We ran HSE on Ca3Y2Si3O12 [Ia-3d] and found that its calculated direct gap Eg^dir is 5.67 eV and its calculated band gap with SOC is 5.67 eV.
We ran r2SCAN+rVV10 on KZnSb [P6₃/mmc] and found that its number of electrons in occupied 5p states per Sb atom is 4.6 and its VBM-referenced center of mass of the occupied Sb 5p partial DOS is -1.95 eV.
When NiPtZn [C2/m] is calculated with r²SCAN, the average Bader charge of Ni is 0.19 e, the average Bader charge of Pt is -0.74 e and the average Bader charge of Zn is 0.55 e.
We ran r2SCAN shifted to the HSE06 gap on La₂GeO₄(CO₃) [P-1] and found that its long-wavelength index of refraction is 1.83, its optical dielectric constant is 3.35, its refractive index at 589 nm is 1.85, its birefringence in the long-wavelength limit is 0.079, its 589 nm birefringence is 0.082 and its Abbe value is 52.